antiperovskite Ca₃SnO [Pm3̄m] / RPA@r²SCAN / formation energy -1.75 eV atom⁻¹
Ti₃ZnC₂ MAX phase / DFT (PBEsol) / formation energy -0.73 eV atom⁻¹
monoclinic Ba1 Ga1 Nb1 O5 [C2/c] / r²SCAN+D3(BJ) (remark: doubtful: it includes the strain energy of another functional's geometry) / formation energy -2.83 eV atom⁻¹
TaNiCu4 [F-43m] / HSE06 hybrid DFT / formation energy 0.12 eV atom⁻¹